Calculated properties

Nb$_{3}$VO$_{10}$ (#1); HSE; computed E$_{gap}$: 3.4 eV